Simulation summary

When self-trapped holes (a peroxide at charge +2) in amorphous In-Ga-Zn oxide (In:Ga:Zn = 3:2:1) (on atoms within a few Å of an O site at the top of the valence band, originally bonded to In at 2.01 Å, In at 2.04 Å, In at 2.11 Å, Fermi level at the conduction band minimum, against the perfect film) is calculated with HISS (remark: a learned potential made the glass; not checked against measurements, and a related check on crystals missed; one site in one model), the formation energy (charge +2) is 3.71 eV.
When a-Al₂O₃/a-InGaZn₄O₇ interface with a nearby oxygen vacancy (d = 3.7 Å from interface 1 into a-InGaZn₄O₇, first shell 1 In / 3 Zn, EF = EV (a-InGaZn₄O₇), μ ref. O₂ molecule) is calculated with HISS (remark: one site in one model; not checked against measurements), the formation energy (charge +1) is 1.30 eV and the formation energy (charge 0) is 3.37 eV.
We ran optB88-vdW//rev-vdW-DF2 on RuF* on Si-precovered Ru(0001), 15.7 Si nm⁻² (A = 1.02 nm²) (remark: the same calculation in rev-vdW-DF2 missed its lab check on clean surfaces; the layer is metastable) and found that its formation energy (against Ru(s), HF(g) and H2(g)) is -0.70 eV and its change in adsorption energy from the clean surface (positive if weaker) is -0.82 eV.
When interstitial F in non-crystalline In-Zn oxide of metal ratio In:Zn = 1:5 (fluoride site at q = -1, bond lengths F–Zn 1.94 Å and F–In 2.31 Å, EF at the CBM, referenced to ½F₂) is calculated with DD-PBE0 (remark: a learned potential made the glass; not checked against measurements; one site in one model), the formation energy (charge -1) is -3.68 eV.
When NH2 adsorbed on Ni-terminated δ-Ni2Si(100) (axes b < a < c) is calculated with rev-vdW-DF2 (remark: this method missed its lab check), the formation energy (against NH3(g) and H2(g)) is -0.80 eV.
We ran r2SCAN on a-HfO₂/a-In₃GaZn₂O₈ interface with a nearby oxygen vacancy (1.1 Å deep in a-HfO₂ from interface 1, bonded to 2 Hf and 1 Zn, for EF at the valence band edge of a-In₃GaZn₂O₈ and O₂ molecules as the reservoir) (remark: one site in one model; not checked against measurements) and found that its formation energy (charge 0) is 4.93 eV.
We ran r2SCAN on chlorine interstitial defect in amorphous In-Ga-Zn oxide of metal composition In:Ga:Zn = 1:3:6 (at a site where it relaxes in charge state -1 to a chloride ion with Cl–Zn bond lengths of 2.41, 2.41 and 2.48 Å, Fermi level at the CBM, relative to ½Cl₂) (remark: a learned potential made the glass; not checked against measurements; one site in one model; includes a lasting rearrangement of the glass) and found that its formation energy (charge -1) is -1.45 eV.
When a neutral C vacancy in HfC (Fm-3m) (rich limits set by the pure elements or spontaneous vacancies, ignoring other compounds) is calculated with r2SCAN (remark: not checked against measurements), the formation energy (Hf-rich) is 0.00 eV and the formation energy (C-rich) is 1.44 eV.
When adsorbed cyclic C(CCH₃)CHCHCHCH on the NiAl(110) surface exposing both Al and Ni is calculated with rev-vdW-DF2 (remark: this method missed its lab check), the formation energy (against CH4(g) and H2(g)) is 7.80 eV.
When an intact N₂ molecule in the interstitial space of amorphous In–Ga–Zn oxide (In/Ga/Zn = 1/2/1) (adjacent to a void, where the 0 charge state is an intact N₂ molecule with one N coordinated to no cation and the other to In at 2.50 Å, EF at the conduction band edge, with respect to gaseous N₂) is calculated with HSE06 (relaxed in HSE06) (remark: a learned potential made the glass; not checked against measurements; without dispersion; one site in one model), the formation energy (charge 0) is 0.79 eV.
When interstitial O in non-crystalline In-Zn oxide of metal ratio In:Zn = 2:1 (at a site where it rests at charge 0 as a peroxide ion, with O bonded to Zn at 2.03 Å, In at 2.18 Å, Zn at 2.44 Å, and O bonded to Zn at 2.09 Å, In at 2.28 Å, In at 2.56 Å, Fermi level at the conduction band minimum, against ½O2) is calculated with r2SCAN (remark: a learned potential made the glass; not checked against measurements, and a related check on crystals missed; one site in one model), the formation energy (charge 0) is 0.49 eV and the formation energy (charge -2) is -0.07 eV.
We ran HSE06 on N_O in amorphous In-Ga-Zn-O (In:Ga:Zn = 5:1:3) (O site with bonds to Zn (1.91, 1.99 Å) and In (2.25 Å) before defect formation, εF at the CBM, μ = ½E(N₂) and ½E(O₂)) (remark: a learned potential made the glass; not checked against measurements, and a related check on crystals missed; one site in one model) and found that its formation energy (charge +1) is 4.81 eV and its formation energy (charge -1) is 4.02 eV.
When CH3CHCH adsorbed on Si-terminated tetragonal MoSi2(112) is calculated with RPBE//rev-vdW-DF2 (remark: the same calculation in rev-vdW-DF2 missed its lab check), the formation energy (against CH4(g) and H2(g)) is 2.76 eV.
When Ir self-adatom on fcc Ir(111) (unreconstructed) is calculated with PBEsol (remark: not checked against measurements), the formation energy (against the bulk) is 2.05 eV.
We ran HISS on N_O in amorphous In-Ga-Zn-O (In:Ga:Zn = 1:3:2) (O site with bonds to Ga (1.86, 1.89 Å) and In (2.19 Å) before defect formation, εF at the CBM, μ = ½E(N₂) and ½E(O₂)) (remark: a learned potential made the glass; not checked against measurements, and a related check on crystals missed; one site in one model) and found that its formation energy (charge -1) is 3.19 eV.
We ran HSE06 on the F_O defect in a-Ga-Zn-O (Ga/Zn = 2/1) (at an O site with original Ga–O bond lengths of 1.87, 1.90 and 1.94 Å, EF at the CBM, referenced to ½F₂ and ½O₂) (remark: a learned potential made the glass; not checked against measurements; one site in one model) and found that its formation energy (charge +1) is 0.81 eV and its formation energy (charge -1) is 0.53 eV.